According to r2SCAN on HSE06 geometries, the B–F complex (B_{Si}–F_{C}) in 4H-SiC (4H polytype, charge +1, spin 1/2, on the hexagonal site of Si and the quasi-cubic site of C, about C1 symmetry, nucleus: Si with 4 C at 1.88 to 1.89 Å, 2.89 Å from the atom with the most spin) (remark: this charge is never the stable one; the isotropic part lacks core polarization) has an isotropic ²⁹Si hyperfine coupling a of -32.5 MHz and an axial ²⁹Si hyperfine coupling b (A∥ = a + 2b) of -1.84 MHz.